Simulation summary

Crystal & Symmetry & System & Theory & Remark & Energy of formation [eV] \\
\hline
trigonal NbMoSSe3 & P3m1 & neutral S vacancy, 24 atoms per supercell, pure elements as reference & PBEsol & doubtful: it includes the strain energy of another functional's geometry & 2.90 \\
hexagonal NiMoP2 & P6_3/mmc & neutral P-on-Mo antisite, 32 atoms per supercell, pure elements as reference & LDA & doubtful: it includes the strain energy of another functional's geometry & 3.48 \\
CrF3 & R-3c & neutral Cr interstitial, 32-atom cell, F-rich & r2SCAN & doubtful & 15.32 \\
rhombohedral ordered In0.6Ga0.2Al0.2Sb & R3m & neutral Ga-on-Sb antisite (site 4 of 5), 40 atoms per supercell, pure elements as reference & r²SCAN+D3(BJ) & doubtful: it includes the strain energy of another functional's geometry & 1.62 \\
ZrNb3C4 & R-3m & neutral Nb vacancy (site 1 of 2), 32-atom cell, from the pure elements & PET-OMat-S (machine-learned potential) & - & 5.31 \\
rhombohedral InSe & - & neutral In-on-Se antisite (site 2 of 2), In-rich case, periodic cell with 28 atoms & r²SCAN+rVV10 & doubtful: it includes the strain energy of another functional's geometry & 1.88 \\
CuAu-ordered GaAlAs2 & P-4m2 & neutral As vacancy, 32-atom cell, from the pure elements & PBE & - & 3.61 \\
trigonal ordered WSe1.5Te0.5 & P3m1 & neutral Te vacancy, 24 atoms per supercell, pure elements as reference & SevenNet-0 (machine-learned potential) & doubtful: it includes the strain energy of another functional's geometry & 1.59 \\
trigonal SnGe4C & P3m1 & neutral C vacancy, 24 atoms per supercell, pure elements as reference & PET-OMat-S (machine-learned potential) & - & -2.37 \\
wurtzite AlP & P63mc & neutral F interstitial, 36-atom cell, Al-rich & PBEsol+D3(BJ) & doubtful: it includes the strain energy of another functional's geometry & -2.11 \\
GaBSb2 & P-4m2 & neutral B interstitial, 32-atom cell, from the pure elements & PBEsol & - & 2.17 \\
CuAgAl2Se4 & I-4 & neutral Cu vacancy, 32-atom cell, from the pure elements & PBEsol & - & 0.62 \\
triclinic ordered Sn0.0625Si0.4375Ge0.5 & P1 & neutral Si vacancy (site 1 of 7), 32 atoms per supercell, pure elements as reference & PET-OMat-S (machine-learned potential) & - & 2.25 \\
TaNbO5 & Pm & neutral Nb vacancy, 28-atom cell, from the pure elements & vdW-DF-C09 & - & 15.03 \\
ZrGe3O8 & Pmmm & neutral O vacancy (site 1 of 4), 36-atom cell, from the pure elements & MACE-MPA-0+D3(BJ) (machine-learned potential) & - & 4.20 \\
YIn2AlO6 & R3 & neutral In-on-Y antisite, 40-atom cell, from the pure elements & r2SCAN & - & 4.97 \\